DFT results

## MFM capacitor at V = 0 (film: Pca21 Hf₀.₅Zr₀.₅O₂ (001), both electrodes: TiN (111) with Ti termination), t = 8 cation planes, cation-ordered alloy, rock-salt TiN strained to lattice-match the film, sharp single-domain model, P measured from the cubic fluorite phase, Mo substituted for the electrode metal in its first plane at the top interface, P directed away from the top interface
r2SCAN+rVV10 results
remark: not checked against measurements; the film became distorted at an interface
out-of-plane zero-field polarization of the structure in the film's middle (counted from cubic fluorite): 44.6 μC/cm²
electric displacement field in the film's middle: 42.0 μC/cm²
out-of-plane strain in the film's middle (relative to the bulk at the same in-plane lattice): 0.3 %
mean out-of-plane polar cation-anion offset in the bulk: 0.29 Å